Computed values

Q: What does MS2 give for CdGaInO4 in R3m (constrained to the InGaZnO4 lattice)?
A: The hole eff. mass (directional harmonic avg.) is 1.304 m₀.

Q: What does GLLB-SC give for BiSrCs in P4/nmm (pressurized to 3 GPa)?
A: The hole eff. mass (directional harmonic avg.) is 0.875 m₀.

Task: estimate the vdW-DF-cx result for PbMnTl4F12 in R-3m (pressurized to 6 GPa).
Answer: hole eff. mass (directional harmonic avg.) 1.648 m₀ and maximum local spin moment 2.605 Bohr magnetons

Q: What does DFT (r2SCAN) give for Pb2Cd2SnSe5 in P-1 (at 1 GPa)?
A: The hole eff. mass (directional harmonic avg.) is 0.357 m₀.

Task: estimate the LAK result for ScMgNO in Pbcm (pressurized to 3 GPa) (remark: doubtful).
Answer: hole eff. mass (directional harmonic avg.) 0.528 m₀

Task: estimate the HSEsol result for Al2CaS4 in I422 (-0.8% axial strain in the [100] direction) (remark: doubtful).
Answer: hole eff. mass (directional harmonic avg.) 1.011 m₀

Task: estimate the rVV10 result for GeH3BCl5PSn in P21/m (pressurized to 1 GPa) (remark: doubtful).
Answer: hole eff. mass (directional harmonic avg.) 2.140 m₀

Task: estimate the GLLB-SC result for MgGeAs2 in I-42d (pressurized to 1 GPa).
Answer: hole eff. mass (directional harmonic avg.) 0.222 m₀

Task: estimate the DFT-PBEsol result for Al7PAs6 in R3m (+2% equibiaxial strain in (0001), other strain components zero).
Answer: hole eff. mass (directional harmonic avg.) 0.246 m₀, strain energy 9.711 meV/atom and mean in-plane normal stress in the tension-positive convention 3.361 GPa

Q: What does DFT (LDA) give for Na2InBiI6 in R3 (+1% biaxial strain in the (0001) plane, other dimensions held)?
A: The hole eff. mass (directional harmonic avg.) is 0.528 m₀.

Task: estimate the hybrid DFT (HSE06) result for Sr2ScAuO6 in Fm-3m (remark: doubtful).
Answer: hole eff. mass (directional harmonic avg.) 1.206 m₀

Q: What does r2SCAN+D3(BJ) give for C6H10INO2 in P-1 (pressurized to 2 GPa) (remark: doubtful)?
A: The hole eff. mass (directional harmonic avg.) is 2.879 m₀.

Task: estimate the r2SCAN+rVV10 result for SnC2N2S2 in P-1.
Answer: hole eff. mass (directional harmonic avg.) 0.750 m₀

Task: estimate the DFT-PBEsol result for gamma-Ge3N4 (remark: doubtful).
Answer: hole eff. mass (directional harmonic avg.) 0.931 m₀

Q: What does rVV10 give for C6H3Cl3 in C2/c (pressurized to 1 GPa)?
A: The hole eff. mass (directional harmonic avg.) is 1.612 m₀.

Task: estimate the LAK result for Bi2MgO4 in C2/m (pressurized to 1.5 GPa).
Answer: hole eff. mass (directional harmonic avg.) 0.963 m₀

Q: What does DFT (r2SCAN) give for Sn2Ba4SO7 in C2/m (remark: doubtful)?
A: The hole eff. mass (directional harmonic avg.) is 1.016 m₀.

Q: What does WC give for AlAuS2 in P42/m (remark: doubtful: it relaxed to a cell whose proportions differ from the given one's by over 8%)?
A: The hole eff. mass (directional harmonic avg.) is 0.646 m₀, the Voigt–Reuss–Hill shear modulus is 10.32 GPa, the Young's modulus E in the Hill approximation is 26.85 GPa, the C11 is 29.08 GPa and the C12 is 16.38 GPa.

Task: estimate the DFT (LDA) result for Cu3K2RbP2 in R-3m (remark: doubtful).
Answer: hole eff. mass (directional harmonic avg.) 0.853 m₀

Task: estimate the DFT (r2SCAN) result for ordered HgAl1.5Ga0.5Te4 in C2.
Answer: hole eff. mass (directional harmonic avg.) 0.295 m₀

Task: estimate the DFT-PBEsol result for ordered Ta1.5Nb0.5O5 in Cm (remark: doubtful).
Answer: hole eff. mass (directional harmonic avg.) 2.167 m₀

Task: estimate the DFT-PBEsol result for ordered Hf0.5Zr0.5Mo2O8 in C2/m (+3% axial strain along [100] at fixed cross-section) (remark: doubtful).
Answer: hole eff. mass (directional harmonic avg.) 2.955 m₀

Q: What does AM05 give for Zn2HgTe3 in Imm2?
A: The hole eff. mass (directional harmonic avg.) is 0.120 m₀, the Voigt–Reuss–Hill shear modulus is 17.97 GPa, the Young's modulus E in the Hill approximation is 46.99 GPa, the isotropic Poisson ratio (VRH) is 0.307 and the polycrystalline P-wave velocity is 3.205 km s⁻¹.

Task: estimate the HSE06+D3 result for C7H4Cl2O in P21 (+3% equibiaxial strain in (001), other strain components zero) (remark: doubtful).
Answer: hole eff. mass (directional harmonic avg.) 3.417 m₀

Task: estimate the DFT (r2SCAN) result for WMoO4 in Amm2.
Answer: hole eff. mass (directional harmonic avg.) 0.485 m₀

Q: What does DFT-PBEsol give for CuBS2 in P21 (-0.75% axial strain in the [001] direction)?
A: The hole eff. mass (directional harmonic avg.) is 1.316 m₀, the strain energy is 0.434 meV/atom and the uniaxial stress (tension positive) is -1.162 GPa.

Q: What does HSE06+D3(BJ) give for C10H24P2O4 in C2/m (remark: doubtful)?
A: The hole eff. mass (directional harmonic avg.) is 2.517 m₀.

Q: What does DFT (r2SCAN) give for Al7PAs4Sb2 in R3m?
A: The hole eff. mass (directional harmonic avg.) is 0.310 m₀, the Voigt–Reuss–Hill shear modulus is 41.01 GPa, the Young's modulus E in the Hill approximation is 102.9 GPa, the C11 is 131.0 GPa and the C12 is 41.53 GPa.

Task: estimate the r2SCAN+D3(BJ) result for C12H8AuN5O3 in C2 (+1.5% equibiaxial strain in (001)) (remark: doubtful).
Answer: hole eff. mass (directional harmonic avg.) 2.282 m₀

Q: What does DFT-PBEsol give for RuP4 in C2221?
A: The hole eff. mass (directional harmonic avg.) is 0.353 m₀.

Task: estimate the TM result for MgLiAsO4 in I-4 (remark: doubtful).
Answer: hole eff. mass (directional harmonic avg.) 4.011 m₀

Q: What does DFT-PBEsol give for NbBiCa2O6 in C2/m (-3% axial strain along [010] at fixed cross-section)?
A: The hole eff. mass (directional harmonic avg.) is 0.513 m₀, the strain energy is 9.193 meV/atom and the uniaxial stress (tension positive) is -6.805 GPa.